Formula & Symmetry & Case & Method & Remark & Result \\
\hline
WSi$_2$ & I4/mmm, No. 139 & suspended 1.28 nm diameter [001]-oriented nanowire, 75 atoms per repeat, as W25Si50 & RPBE on rescaled r2SCAN geometries & not checked against measurements & excess energy over the bulk crystal (0 K) 0.592 eV/atom; excess energy per nominal surface area (0 K) 2.22 J/m² \\
NH$_2$/NH-terminated amorphous Si$_3$N$_4$ (4.3 NH$_2$/nm², 4.3 NH/nm²) & - & reaction N-H* + CoCp(CO)2 → N-Co(CO)2* + CpH (CoCp(CO)2 = dicarbonyl(cyclopentadienyl)cobalt), 1.16 nm² cell & optB88-vdW//r2SCAN+rVV10 & not checked against measurements; its edge-sharing tetrahedra may be unusually reactive; one patch of a glass that a learned potential made; the slab has a lower form & reaction energy (from the separated reactants to the adsorbed products) 0.19 eV; reaction energy (from the separated reactants to the separated products) 0.74 eV; desorption energy of the gaseous product 0.55 eV \\
m-ZrO$_2$ (110) slab in vacuum (P21/c, 8 cation layers) & - & with 4 H2O taken up on each face per 39 Å² cell & r2SCAN on r2SCAN+rVV10 geometries & the same calculation in r2SCAN+rVV10 missed its lab check & surface energy (mean of both faces, relative to the crystal and free H2O at 0 K) -0.62 J/m²; energy change from the bare film (per H2O taken up, negative if favorable) -1.271 eV \\
the reaction Al(dmap)I2* → Al(dmap)I* + I* on Al-terminated θ-CuAl2(001) & - & dmap: 1-dimethylamino-2-propoxide & harmonic transition-state theory on rev-vdW-DF2 & this method missed its lab check on barriers & log10 of the forward rate constant in s⁻¹ (200 °C) 11.8; log10 of the forward rate constant in s⁻¹ (300 °C) 11.9; log10 of the forward rate constant in s⁻¹ (400 °C) 12.0; log10 of the backward rate constant in s⁻¹ (300 °C, per site at unit coverages) 11.7; log10 of the reaction probability per collision from the gas (300 °C) 0.0 \\
a-SiO$_2$ with a surface OH coverage of 4.1 per nm² & - & hexafluoroacetylacetone (enol) adsorbed, 1.45 nm² cell & transition-state theory on ωB97M-V//r2SCAN+rVV10 & not checked against measurements; one patch of a glass that a learned potential made; the slab has a lower form & Arrhenius activation energy of molecular desorption (250 °C) 0.79 eV; log10 of the rate constant of molecular desorption in s⁻¹ (150 °C) 8.8; log10 of the rate constant of molecular desorption in s⁻¹ (250 °C) 10.6; log10 of the rate constant of molecular desorption in s⁻¹ (350 °C) 11.8; log10 of the rate constant of molecular desorption in s⁻¹ (450 °C) 12.7 \\
amorphous TiO2 & - & reaction Ti-O + H2O → Ti-OH + H-O of one molecule with one Ti-O bond, at one 1.92 Å bond picked for a low transition state, with the attacked Ti bonded to 5 O, and the leaving O to 3 Ti at angles of 105° and 114° to the bond, in the product & r2SCAN+rVV10 & a learned potential made the glass; other bonds change too; the attacked bond doesn't fully break & Bader charge of the attacked Ti 2.34 e; Bader charge of the leaving O -1.32 e; Bader charge of the molecule's O -1.24 e; Bader charge of the transferred H 0.68 e \\
polar Pca2₁ phase of ZrO$_2$ with 6.25 cat.% Ce & - & clamped to the polar phase's (111) plane at +2% biaxial strain, in its own lowest orientation, one quasi-random Zr30Ce2O64 cell & r2SCAN & not checked against measurements & shortest edge of the pseudocubic cell 5.143 Å; middle edge of the pseudocubic cell 5.158 Å; longest edge of the pseudocubic cell 5.353 Å \\
GaAs (F-43m) with Mg on 6.25% of the Ga sites (1.4×10²¹ cm⁻³) & - & periodic array of neutral dopants, at the undoped r2SCAN lattice, no spin-orbit coupling & TASK on r2SCAN geometries & not checked against measurements & dopant scattering potential for holes (rms matrix element times cell volume, between states 0.78 Å⁻¹ apart and 0.29 eV from the band edge) 51 eV Å³ \\